Relaxed structures from a DFT study of MeOH adsorbed on GaAs(100)-(2×2), ending in As-S pairs

They can include metastable forms and reference structures, such as a clean host or a free molecule. Learned potentials proposed many of the starting structures, and made any amorphous part.

A slab (As36CGa32H8OS4), relaxed in r2SCAN+rVV10 with the first 36 atoms held:
82
Lattice="11.2952 0 0 0 11.2952 0 0 0 30" pbc="T T F"
H 3.928 4 5
H 10.191 4.471 5
H 9.575 9.648 5
H 4.544 10.119 5
As 6.583 0.917 6.046
As 1.889 1.906 6.046
As 0.935 6.565 6.046
As 7.536 7.554 6.046
As 3.643 3.648 6.442
As 10.476 4.823 6.442
As 9.291 9.296 6.442
As 4.828 10.471 6.442
Ga 2.82 0.202 7.57
Ga 5.652 2.622 7.57
Ga 0.201 2.829 7.589
Ga 2.623 5.642 7.589
Ga 8.467 5.849 7.57
Ga 0.004 8.27 7.57
Ga 5.848 8.477 7.589
Ga 8.271 11.29 7.589
As 9.883 1.412 8.9
As 7.059 4.236 8.859
As 4.236 7.059 8.9
As 1.412 9.883 8.859
As 4.236 1.412 9.121
As 9.883 7.059 9.121
As 1.412 4.236 9.159
As 7.059 9.883 9.159
Ga 0 0 10.432
Ga 5.648 0 10.432
Ga 2.824 2.824 10.432
Ga 8.471 2.824 10.432
Ga 0 5.648 10.432
Ga 5.648 5.648 10.432
Ga 2.824 8.471 10.432
Ga 8.471 8.471 10.432
As 1.456 1.36 11.845
As 7.014 1.465 11.847
As 4.302 4.179 11.843
As 9.816 4.294 11.843
As 7.102 7.007 11.845
As 1.372 7.11 11.845
As 9.948 9.826 11.838
As 4.17 9.94 11.845
Ga 11.273 2.825 13.084
Ga 2.853 5.65 13.091
Ga 5.624 8.47 13.091
Ga 8.488 11.286 13.084
Ga 5.662 2.837 13.428
Ga 8.457 5.639 13.427
Ga 0.011 8.48 13.416
Ga 2.807 11.285 13.427
As 9.886 1.401 14.418
As 1.41 4.24 14.394
As 4.245 7.054 14.439
As 7.062 9.875 14.399
As 4.236 1.414 14.909
As 7.057 4.24 14.949
As 9.881 7.07 14.898
As 1.408 9.878 14.936
Ga 0.228 5.556 16.039
Ga 11.18 0.223 16.072
Ga 8.566 2.567 16.054
Ga 2.591 2.943 16.05
Ga 5.545 5.89 16.107
Ga 2.944 8.252 16.076
Ga 8.232 8.566 16.067
Ga 5.863 11.163 16.052
S 10.443 3.67 17.19
S 3.675 4.783 17.235
S 4.761 9.355 17.224
S 9.331 10.422 17.226
As 7.673 0.769 17.572
As 0.796 2.031 17.575
As 2.025 6.434 17.572
As 6.451 7.701 17.611
H 8.971 5.297 18.202
O 8.799 6.249 18.176
H 9.325 7.907 19.232
C 9.402 6.826 19.338
H 10.459 6.548 19.409
H 8.882 6.521 20.249

A slab (As36CGa32H8OS4), relaxed in r2SCAN+rVV10 with the first 36 atoms held:
82
Lattice="11.2952 0 0 0 11.2952 0 0 0 30" pbc="T T F"
H 3.928 4 5
H 10.191 4.471 5
H 9.575 9.648 5
H 4.544 10.119 5
As 6.583 0.917 6.046
As 1.889 1.906 6.046
As 0.935 6.565 6.046
As 7.536 7.554 6.046
As 3.643 3.648 6.442
As 10.476 4.823 6.442
As 9.291 9.296 6.442
As 4.828 10.471 6.442
Ga 2.82 0.202 7.57
Ga 5.652 2.622 7.57
Ga 0.201 2.829 7.589
Ga 2.623 5.642 7.589
Ga 8.467 5.849 7.57
Ga 0.004 8.27 7.57
Ga 5.848 8.477 7.589
Ga 8.271 11.29 7.589
As 9.883 1.412 8.9
As 7.059 4.236 8.859
As 4.236 7.059 8.9
As 1.412 9.883 8.859
As 4.236 1.412 9.121
As 9.883 7.059 9.121
As 1.412 4.236 9.159
As 7.059 9.883 9.159
Ga 0 0 10.432
Ga 5.648 0 10.432
Ga 2.824 2.824 10.432
Ga 8.471 2.824 10.432
Ga 0 5.648 10.432
Ga 5.648 5.648 10.432
Ga 2.824 8.471 10.432
Ga 8.471 8.471 10.432
As 1.456 1.36 11.845
As 7.014 1.465 11.847
As 4.302 4.179 11.843
As 9.816 4.294 11.843
As 7.102 7.007 11.845
As 1.372 7.11 11.845
As 9.948 9.826 11.838
As 4.17 9.94 11.845
Ga 11.273 2.826 13.084
Ga 2.853 5.65 13.091
Ga 5.624 8.471 13.09
Ga 8.488 11.287 13.084
Ga 5.662 2.838 13.428
Ga 8.457 5.64 13.427
Ga 0.011 8.481 13.416
Ga 2.807 11.286 13.427
As 9.886 1.403 14.418
As 1.409 4.241 14.394
As 4.245 7.055 14.438
As 7.062 9.876 14.399
As 4.235 1.415 14.909
As 7.057 4.242 14.949
As 9.88 7.071 14.898
As 1.407 9.879 14.936
Ga 0.227 5.557 16.039
Ga 11.18 0.224 16.072
Ga 8.567 2.569 16.055
Ga 2.591 2.945 16.05
Ga 5.545 5.891 16.106
Ga 2.943 8.252 16.076
Ga 8.232 8.567 16.067
Ga 5.863 11.165 16.052
S 10.443 3.672 17.191
S 3.675 4.785 17.234
S 4.761 9.357 17.223
S 9.33 10.424 17.226
As 7.673 0.77 17.572
As 0.796 2.033 17.575
As 2.025 6.435 17.572
As 6.449 7.704 17.611
H 9.001 5.319 18.215
O 8.818 6.268 18.182
H 9.304 7.942 19.233
C 9.415 6.864 19.338
H 10.48 6.618 19.397
H 8.915 6.543 20.255

A slab (As36CGa32H8OS4), relaxed in r2SCAN+rVV10 with the first 36 atoms held:
82
Lattice="11.2952 0 0 0 11.2952 0 0 0 30" pbc="T T F"
H 3.928 4 5
H 10.191 4.471 5
H 9.575 9.648 5
H 4.544 10.119 5
As 6.583 0.917 6.046
As 1.889 1.906 6.046
As 0.935 6.565 6.046
As 7.536 7.554 6.046
As 3.643 3.648 6.442
As 10.476 4.823 6.442
As 9.291 9.296 6.442
As 4.828 10.471 6.442
Ga 2.82 0.202 7.57
Ga 5.652 2.622 7.57
Ga 0.201 2.829 7.589
Ga 2.623 5.642 7.589
Ga 8.467 5.849 7.57
Ga 0.004 8.27 7.57
Ga 5.848 8.477 7.589
Ga 8.271 11.29 7.589
As 9.883 1.412 8.9
As 7.059 4.236 8.859
As 4.236 7.059 8.9
As 1.412 9.883 8.859
As 4.236 1.412 9.121
As 9.883 7.059 9.121
As 1.412 4.236 9.159
As 7.059 9.883 9.159
Ga 0 0 10.432
Ga 5.648 0 10.432
Ga 2.824 2.824 10.432
Ga 8.471 2.824 10.432
Ga 0 5.648 10.432
Ga 5.648 5.648 10.432
Ga 2.824 8.471 10.432
Ga 8.471 8.471 10.432
As 1.456 1.36 11.844
As 7.014 1.465 11.846
As 4.302 4.179 11.843
As 9.816 4.295 11.844
As 7.103 7.007 11.845
As 1.371 7.11 11.845
As 9.948 9.826 11.838
As 4.17 9.94 11.845
Ga 11.273 2.826 13.083
Ga 2.853 5.65 13.091
Ga 5.624 8.47 13.09
Ga 8.489 11.287 13.083
Ga 5.663 2.839 13.428
Ga 8.457 5.64 13.428
Ga 0.011 8.479 13.418
Ga 2.807 11.286 13.427
As 9.887 1.402 14.417
As 1.41 4.24 14.393
As 4.244 7.055 14.438
As 7.061 9.877 14.398
As 4.236 1.416 14.907
As 7.057 4.241 14.95
As 9.88 7.07 14.901
As 1.408 9.878 14.935
Ga 2.593 2.944 16.05
Ga 0.228 5.553 16.039
Ga 11.181 0.223 16.07
Ga 8.569 2.568 16.053
Ga 5.545 5.89 16.105
Ga 2.944 8.252 16.076
Ga 8.229 8.567 16.065
Ga 5.863 11.165 16.051
S 10.446 3.67 17.191
S 3.677 4.783 17.233
S 4.76 9.358 17.222
S 9.33 10.424 17.223
As 7.673 0.771 17.57
As 0.798 2.03 17.573
As 2.026 6.433 17.57
As 6.447 7.7 17.611
H 8.9 5.245 18.208
O 8.73 6.195 18.161
H 9.291 7.889 19.138
H 10.503 6.588 19.197
C 9.432 6.813 19.243
H 9.035 6.493 20.209

A slab (As36CGa32H8OS4), relaxed in r2SCAN+rVV10 with the first 36 atoms held:
82
Lattice="11.2952 0 0 0 11.2952 0 0 0 30" pbc="T T F"
H 3.928 4 5
H 10.191 4.471 5
H 9.575 9.648 5
H 4.544 10.119 5
As 6.583 0.917 6.046
As 1.889 1.906 6.046
As 0.935 6.565 6.046
As 7.536 7.554 6.046
As 3.643 3.648 6.442
As 10.476 4.823 6.442
As 9.291 9.296 6.442
As 4.828 10.471 6.442
Ga 2.82 0.202 7.57
Ga 5.652 2.622 7.57
Ga 0.201 2.829 7.589
Ga 2.623 5.642 7.589
Ga 8.467 5.849 7.57
Ga 0.004 8.27 7.57
Ga 5.848 8.477 7.589
Ga 8.271 11.29 7.589
As 9.883 1.412 8.9
As 7.059 4.236 8.859
As 4.236 7.059 8.9
As 1.412 9.883 8.859
As 4.236 1.412 9.121
As 9.883 7.059 9.121
As 1.412 4.236 9.159
As 7.059 9.883 9.159
Ga 0 0 10.432
Ga 5.648 0 10.432
Ga 2.824 2.824 10.432
Ga 8.471 2.824 10.432
Ga 0 5.648 10.432
Ga 5.648 5.648 10.432
Ga 2.824 8.471 10.432
Ga 8.471 8.471 10.432
As 1.456 1.359 11.844
As 7.017 1.461 11.845
As 4.302 4.179 11.839
As 9.816 4.295 11.844
As 7.104 7.007 11.846
As 1.367 7.113 11.846
As 9.948 9.826 11.844
As 4.171 9.941 11.844
Ga 11.269 2.821 13.083
Ga 2.855 5.653 13.082
Ga 5.626 8.472 13.088
Ga 8.492 11.29 13.091
Ga 5.668 2.84 13.419
Ga 8.452 5.633 13.43
Ga 0.012 8.482 13.428
Ga 2.807 11.284 13.426
As 9.879 1.414 14.428
As 1.422 4.231 14.381
As 4.239 7.062 14.429
As 7.064 9.875 14.403
As 4.242 1.414 14.898
As 7.05 4.236 14.942
As 9.879 7.06 14.914
As 1.408 9.883 14.942
Ga 2.602 2.937 16.043
Ga 0.254 5.544 16.027
Ga 11.179 0.231 16.073
Ga 8.57 2.596 16.07
Ga 5.548 5.893 16.083
Ga 2.952 8.258 16.078
Ga 8.228 8.575 16.077
Ga 5.866 11.172 16.052
S 10.463 3.678 17.201
S 3.685 4.782 17.221
S 4.768 9.367 17.223
S 9.329 10.431 17.232
As 7.674 0.78 17.573
As 0.813 2.035 17.571
As 2.037 6.433 17.568
As 6.434 7.682 17.609
O 8.003 5.448 18.117
H 8.959 5.404 18.251
H 6.329 4.593 18.901
C 7.387 4.673 19.15
H 7.821 3.67 19.195
H 7.483 5.159 20.124
